Calculated properties

Formula, System, Functional, Remark, Result
"hydroxylated α-Al2O3(0001), with 15.3 bridging OH per nm²", "C atom (in C3H9Si; bonded to 3 H and Si; one of 3 alike) of the adsorbed product of the step O-H* + SiMe3Cl → O-SiMe3* + HCl, coverage 0.73 per nm²", HSE06 ΔSCF on r2SCAN+rVV10 geometries, "its lab check passed, but had no case like this; the product may have lower forms", "core-level C 1s binding energy (from the vacuum level of the adsorbate-free surface, calibrated to one measured line) 288.37 eV"
(0001) face of ruthenium with 25% of its hcp hollows filled by oxygen in a 2×2 superstructure, "C atom (in C5O5W; bonded to O and W, and to 3 Ru of the surface; one of 2 alike) of reacted W(CO)6 (split into C5O5W (on Ru) and CO (on Ru)), coverage 0.99 per nm²", PBEsol ΔSCF on r2SCAN+rVV10 geometries, "its lab check passed, but had no case like this; other products may be lower", "core-level C 1s binding energy (from the Fermi level, calibrated to one measured line) 285.57 eV"
α-cristobalite SiO2(101) surface with 4.9 single silanol groups per nm², "C atom (in CH3Al; bonded to 3 H and Al) of the adsorbed product of the step O-AlMe2* + H → O-AlMe* + CH4 (earlier: AlMe3 monomer binds at O-H and loses Me as CH4), coverage 0.61 per nm²", r2SCAN ΔSCF on r2SCAN+rVV10 geometries, "its lab check passed, but had no case like this; the product may have lower forms", "core-level C 1s binding energy (from the vacuum level of the adsorbate-free surface, calibrated to one measured line) 289.09 eV"
O(2×1)/Mo(110) with threefold-hollow adsorption at θ_O = 0.5, "C atom (bonded to 2 N, and to Mo of the surface) of intact adsorbed 1,3-dimethylimidazol-2-ylidene, coverage 0.89 per nm²", PBEsol ΔSCF on r2SCAN+rVV10 geometries, "its lab check passed, but had no case like this", "core-level C 1s binding energy (from the Fermi level, calibrated to one measured line) 285.71 eV"
hydroxylated m-HfO2(001) at a bridging OH coverage of 7.6 nm⁻², "C atom (in C6H17HfN2O; bonded to 3 H and C; one of 2 alike) of the adsorbed product of the step O-Hf(NEtMe)3* + H2O → O-Hf(NEtMe)2(OH)* + HNEtMe (earlier: Hf(NEtMe)4 binds at O-H and loses NEtMe as HNEtMe), coverage 0.95 per nm²", r2SCAN ΔSCF on r2SCAN+rVV10 geometries, "its lab check passed, but had no case like this; the product may have lower forms", "core-level C 1s binding energy (from the vacuum level of the adsorbate-free surface, calibrated to one measured line) 289.54 eV"
clean Si(100)-p(2×2) with buckled dimers, "C atom (in C4H10AlO; bonded to 3 H and C; one of 2 alike) of reacted AlMe2(OiPr) (split into C4H10AlO (on Si) and CH3 (on Si)), coverage 0.85 per nm²", PBEsol ΔSCF on r2SCAN+rVV10 geometries, "its lab check passed, but had no case like this; other products may be lower", "core-level C 1s binding energy (from the vacuum level of the adsorbate-free surface, calibrated to one measured line) 290.32 eV"
"Ir(111), with a quarter layer of O in fcc hollows (2×2)", "C atom (in C4H10AlO; bonded to 3 H and C; C-C 1.51 Å) of reacted AlMe2(OiPr) (split into C4H10AlO (on Ir and O) and CH3 (on O)), coverage 0.98 per nm²", PBEsol ΔSCF on r2SCAN+rVV10 geometries, "its lab check passed, but had no case like this; other products may be lower", "core-level C 1s binding energy (from the Fermi level, calibrated to one measured line) 283.92 eV"
β-Si3N4(0001) with 6.0 NH2 and 6.0 NH per nm², "C atom (in C2H4O; bonded to H, O and C, and to N of the surface) of reacted MeCHO (turned into C2H6NO (with NH2 from the slab, on Si)), coverage 0.67 per nm²", PBEsol ΔSCF on r2SCAN+rVV10 geometries, "its lab check passed, but had no case like this; other products may be lower", "core-level C 1s binding energy (from the vacuum level of the adsorbate-free surface, calibrated to one measured line) 291.06 eV"
gaseous propane (C3H8), "C atom (bonded to 2 H and 2 C), isolated molecule", HSE06 ΔSCF on r2SCAN+rVV10 geometries, -, "core-level C 1s binding energy (from the vacuum level, calibrated to one measured line) 290.69 eV; core-level C 1s binding-energy shift (relative to C bonded to 4 H in gaseous CH4) -0.15 eV"
"bare, unpassivated (001) surface of the C54 polymorph of TiSi2", "C atom (bonded to 2 H, C and Al, and to Ti of the surface) of intact adsorbed AlEt3, coverage 0.64 per nm²", PBEsol ΔSCF on r2SCAN+rVV10 geometries, "its lab check passed, but had no case like this; the thin slab distorts; the surface is metastable, as it has a lower form", "core-level C 1s binding energy (from the Fermi level, calibrated to one measured line) 284.13 eV"